Ni2Ag2Sn3 (Amm2) by DFT-r2SCAN (remark: doubtful: it includes the strain energy of another functional's geometry) -> formation energy 0.17 eV atom⁻¹
K2Li2TiSe4 (C222) by DFT-HSE06 -> formation energy -1.41 eV atom⁻¹
Ga3B4As4Sb3 (R3m) by DFT-r2SCAN -> formation energy 0.19 eV atom⁻¹
SrPt2P2 (I4/mmm) by WC (remark: doubtful: it includes the strain energy of another functional's geometry) -> formation energy -0.77 eV atom⁻¹
HfGeO4 (P-4m2) by DFT-PBEsol -> formation energy -2.48 eV atom⁻¹
CoAuCu2In8 (I4/mmm) by DFT-r2SCAN -> formation energy -0.09 eV atom⁻¹
PtAgF6 (P-31c) by DFT-r2SCAN -> formation energy -1.44 eV atom⁻¹
SmAg2Zn (C2/c) by MACE-MPA-0 (machine-learned potential) -> formation energy -0.26 eV atom⁻¹
SnGe4Si7 (P3m1) by r²SCAN+SOC (remark: doubtful: it includes the strain energy of another functional's geometry) -> formation energy 0.07 eV atom⁻¹
C5H5N3O (P-1) by r²SCAN+D3(BJ) -> formation energy -0.20 eV atom⁻¹
Y3C (R-3m) by revTPSS (remark: doubtful: it includes the strain energy of another functional's geometry) -> formation energy -0.25 eV atom⁻¹
NbW2S6 (Cm) by MACE-MPA-0 (machine-learned potential) (remark: doubtful: it includes the strain energy of another functional's geometry) -> formation energy -0.87 eV atom⁻¹